DFT results

Compound	Space group	Case	Functional	Remark	me* [mₑ]
monoclinic Hf3Zr2S5Se5	Cm	2D slab, 1-layer-thick film	rev-vdW-DF2	doubtful	0.37
monoclinic ScBiSb2Se6	Cm	-	r2SCAN+D3(BJ)	-	0.35
hexagonal molybdenum ditelluride	P-6m2	2D slab, number of layers: 2	HSE12	-	0.44
triclinic AgAu3Hg4S4	P-1	-	r2SCAN	-	0.27